trimethylgallium (TMGa) on clean Nb(110), molecular adsorption, coverage 0.81 nm⁻² by r2SCAN+rVV10 (remark: at best metastable, as a reacted form is lower in r2SCAN+rVV10) → minimum Ga-Nb distance between adsorbate Ga and surface Nb 2.75 Å, minimum C-Nb distance between adsorbate C and surface Nb 2.42 Å, minimum H-Nb distance between adsorbate H and surface Nb 2.14 Å, maximum change in Ga–C bond length upon adsorption 0.181 Å, maximum change in C–H bond length upon adsorption 0.040 Å